DFT results

The point defect V_Sr^0 (site 4 of 4) in monoclinic Sr7In3O2 in P2/m (supercell size: 24 atoms, reference: pure elements) was studied in MS0 (remark: doubtful: it includes the strain energy of another functional's geometry), where its defect formation energy equals 1.1 eV.

The (110) surface plane of tetragonal Pt5PdZn4 in P4/mmm (slab thickness = 7.9 Å) was studied in DFT-HSE06, where its vacuum work function equals 4.9 eV.

Within PBEsol+D3(BJ), the (100) surface plane of triclinic NaPSe3 in P-1 (slab thickness = 11.8 Å) (remark: doubtful: it includes the strain energy of another functional's geometry) is found to have a surface energy per unit area of 0.3 J/m^2.

Within r²SCANh, monoclinic Cd5ZnS2Se4 in Cm is found to have a calculated largest gap near EF of 1.870 eV and a calculated occupied-unoccupied gap of 1.870 eV.